Calculated properties

According to DFT-r2SCAN, polar orthorhombic (Pca21) ZrO2 with Ba on 3.12% of the cation sites and compensating vacancies on 1.56% of the O sites (stress-free, one quasi-random Zr31BaO63 cell) has a direction-averaged clamped-strain static permittivity of 26.2, a static dielectric constant along the long a axis at fixed strain of 22.5, a constant-strain static dielectric constant, b-axis component of 27.5 and a static dielectric constant parallel to the polarization axis c at constant strain of 28.6.
According to rev-vdW-DF2, CH₃NH adsorbed on the Si-terminated Mo₅Si₃(110) surface (remark: this method missed its lab check) has a formation energy w.r.t. CH₄(g) + NH₃(g) + H₂(g) of -0.41 eV.